Simulation summary

| crystal | symmetry | functional | remark | ΔE$_{mix}$ vs. F222 Ga$_2$AlSb$_3$ and F222 Ga$_2$AlAs$_3$ [meV atom⁻¹] |
|---|---|---|---|---|
| Ga4Al2Sb5As | C222 | HSE06 | doubtful: the cell and its end members may not have kept one structure | 12.99 |
| AlGa$_2$SbAs$_2$ | C222, No. 21 | HISS | doubtful: the cell and its end members may not have kept one structure | 31.68 |